formula & space group & case & method & remark & result \\
\hline
Cu2 Mg1 S4 Sn1 & P-42m & - & SOGGA & - & atomic volume 20 A^3/atom \\
Pb5 S1 Se3 Te1 & R3m & - & r2SCAN meta-GGA & - & atomic volume 30 A^3/atom \\
Hg1 Pb3 Sn1 Te5 & R3m & - & LAK & doubtful: it includes the strain energy of another functional's geometry & E_form -0.2 eV/atom \\
lithium metaarsenite (LiAsO2) & P21/m & - & PBEsol+D3(BJ) & doubtful: it relaxed to a cell whose proportions differ from the given one's by over 8% & atomic volume 12 A^3/atom \\
Co4 Cu1 Pd1 & P-6 & uniaxially strained by +1.6% along [11-20] & TM & - & magnetic moment 1.2 μB per atom \\
FeGe2 & I4/mcm & - & BEEF-vdW & - & magnetic moment 0.4 μB per atom \\
S2 Se2 V1 Zr1 & P-3m1 & - & revTPSS & - & maximum site-projected spin moment 1.186 μ_B \\
Cr2NiAu & P4/mmm & +1.2% uniaxial strain along [110] & r2SCAN meta-GGA & - & magnetic moment 0.0 μB per atom \\
Mo6Al2C & I4/mmm & - & GGA-PBEsol & - & E_form 0.0 eV/atom \\
Cu2 O4 Sn1 Zn1 & P-1 & P-1-type ordering & BLYP & doubtful: it includes the strain energy of another functional's geometry & energy relative to the ordered C2/m structure -0.932 meV atom⁻¹ \\
As4 O7 S1 & P-1 & - & r2SCAN+D4 & doubtful: it includes the strain energy of another functional's geometry & E_form -1.1 eV/atom \\
Ru4 Ti5 W1 & P4/mmm & - & DFT-LDA & - & DOS within ~0.2 eV of E_F 0.508 states/eV per atom \\